| Crystal | Case | Method | Remark | ¹¹⁵In quadrupolar coupling constant C_Q [MHz] |
|---|---|---|---|---|
| amorphous InGaZnO4 with a low mass density of 5.24 g cm⁻³ | In atom (bonded to 5 O; 3.97 Å from the defect) at an O vacancy holding one H (charge -1; as H on metal; the missing O was bonded to 2 In and 2 Zn; nearest metals Zn at 2.1 Å, In at 2.2 Å, In at 2.3 Å, Zn at 2.3 Å and Ga at 3.4 Å) | LAK on r2SCAN geometries | such values missed their lab check, which had only other elements; a learned potential made the glass; it may ionize in a larger cell; metals trap two of the electrons, and in HSE06 such forms are almost never as stable as charge +1 | -260 |